{"compound": "aqueous-phase oxidation of SiF3-SnH3 (a cluster representing SiGeSn) at the Si-Sn bond by the HO2⁻ ion", "system": "stepwise oxidative pathway, 1 M etchant, 3 added explicit waters", "method": "ωB97M-V/SMD//B3LYP-D4", "remark": "this method missed its lab check", "continuum solvation part of the Gibbs energy barrier at 25 °C [kJ/mol]": -32.4, "zero-point part of the Gibbs energy barrier at 25 °C [kJ/mol]": -6.3, "thermal enthalpy part of the Gibbs energy barrier at 25 °C [kJ/mol]": 1.2, "entropic (-TΔS) part of the Gibbs energy barrier at 25 °C [kJ/mol]": 0.5}
{"compound": "rupture of the silicon–carbon bond of the low-k organosilicate model compound SiF3-CH3 by the F⁻ anion in an aqueous medium", "system": "no additional explicit waters, 1 M etchant, associative pathway", "method": "ωB97M-V/SMD//B3LYP-D4", "remark": "this method missed its lab check; rough, as its top isn't a saddle; B3LYP-D4 and ωB97M-V disagree, so the saddle may be misplaced; with so few waters the barrier may be far off", "continuum solvation part of the Gibbs energy barrier at 25 °C [kJ/mol]": -22.6, "entropic (-TΔS) part of the Gibbs energy barrier at 25 °C [kJ/mol]": -10.1}